Calculated properties

Ti2TaNbC4 [Pmm2] by DFT (r2SCAN) → electrical resistivity at 300 K 19.0 uOhm cm
SnVSe2Te2 [#156] by rVV10 → DOS near EF (about ±0.2 eV) 0.519 states/eV per atom, near-EF spin polarization 11.39 %, largest local spin magnetic moment μ_spin 1.019 Bohr magnetons
CaRh4P3 [#123] by DFT (r2SCAN) → ab-plane electron-phonon resistivity at room temperature 20.34 uOhm cm, c-axis electron-phonon resistivity at room temperature 22.98 uOhm cm, dimensionless electron–phonon coupling λel-ph 0.275, electron mean free path λ (300 K) 12.49 nm
α-magnesium sulfate by GW (G₀W₀@HSE06) → calculated VBM–CBM gap 9.69 eV